Computed values

compound & space group & system & theory & remark & result \\
\hline
WMo5C6 & P-6m2, No. 187 & - & GGA-PBEsol & without LO-TO splitting & highest optical phonon frequency at Γ 738 1/cm \\
CsRbSb2F8 & C2, No. 5 & - & r²SCAN & - & V/N 20.7 Å3/atom \\
SrNiTeO6 & P312, No. 149 & (0001) biaxial strain, ε = +1.2% & r²SCAN & - & computed energy band gap 1.62 eV \\
ScHfIrPd & F-43m, No. 216 & - & MACE-MPA-0 (machine-learned potential) & - & formation enthalpy -0.90 eV per atom \\